DFT results

1. cubic GaAs [F-43m], O_i at the As-terminated core of the Lomer dislocation, Burgers vector 1/2⟨110⟩, line along ⟨110⟩, glide plane (001), core structure: 5/7 ring, one defect per 16.0 Å of line: r2SCAN meta-GGA (remark: the crystal between the cell's cores is strongly sheared) distance from O to its nearest atom (in the bulk, charge 0) 1.75 Å, Löwdin charge of O (in the bulk, charge 0) -0.73 e, relaxation volume (in the bulk, charge 0) 13.2 Å³